* tetragonal RuAu in P4/nmm, tetragonal: HISS density of states within about 0.2 eV of the Fermi level 0.560 states/eV per atom, mean Fermi velocity 5.581 10⁵ m/s, shear modulus (Hill average) 83.65 GPa, Young's modulus (Hill average) 221.4 GPa, elastic constant C11 430.7 GPa, elastic constant C12 100.0 GPa
* monoclinic TiNiPt₃ in Cm, monoclinic: r²SCAN energy of formation -0.60 eV per atom